orthorhombic In1 Sb1 Se1 (space group Pnma), wavelength: 980, thickness: 1000, diameter: 20, bias: 1, gap: HSE06, bands: hse06 | HSE06, with r²SCAN's spin-orbit correction | computed band gap in the photodiode: 1.14 eV